First-principles data

* OH⁻ attack on a NbO(OH)₂-ONbO(OH)₂ cluster representing Nb₂O₅ with Nb–O bond rupture in aqueous medium, hydrolysis in 1 M etchant with 3 extra explicit solvent waters: LC-ωPBE-D3(BJ)/SMD//B3LYP-D4 (remark: this method missed its lab check; in ωB97M-V/SMD it lies below a neighboring minimum, so is no barrier from that side; includes the metal's uptake of water; the metal may hold too few waters; forms with a further bridge, which can be much lower, were left out) Gibbs energy of activation Δ‡G from separated reactants (niobium–oxygen bond cleavage, T = 25 °C) -48.5 kJ mol⁻¹
* oxidative attack of H₂O₂ on the Si–Si bond of Si(SiH₃)F₂–SiH₃ (a cluster representing silicon) in water, c(etchant) = 1 mol dm⁻³, one-step oxidation, no extra explicit water molecules: DLPNO-CCSD(T)/CBS//B3LYP-D4 plus ωB97M-V/SMD solvation (remark: this method missed its lab check; a closed shell was kept, though an open one is lower) relative Gibbs energy of the TS referenced to separated reactants (2 Si-O bonds formed, Si-Si bond broken, O-O bond broken, H transferred, 25 °C) 115.6 kJ mol⁻¹
* wet-etch scission of the Si-N bond in the silicon-rich nitride cluster Si(SiH₃)₃-NHSiH₃ by H₃PO₄, direct reaction in 1 M etchant without forming an adduct, 3 extra explicit solvent waters: ωB97M-V/SMD//B3LYP-D4 (remark: this method missed its lab check; no saddle was found, so a constrained structure stands in for it) transition-state free energy relative to infinitely separated reactants at 25 °C (Si–O bond forms as Si–N bond breaks) 56.5 kJ mol⁻¹
* the aqueous cleavage of the Ti-O bond of Ti(OH)3-OSi(OH)3 (a cluster model of a silicate of Ti) by OH⁻, 3 further explicit waters, etchant at 1 mol/L, hydrolysis: ωB97M-V/SMD//B3LYP-D4 (remark: this method missed its lab check; the vibrations don't confirm a saddle; includes the metal's uptake of water; the metal may hold too few waters; forms with a further bridge, which can be much lower, were left out) Gibbs energy of activation Δ‡G from separated reactants (titanium–oxygen bond cleavage, T = 25 °C) -20.0 kJ mol⁻¹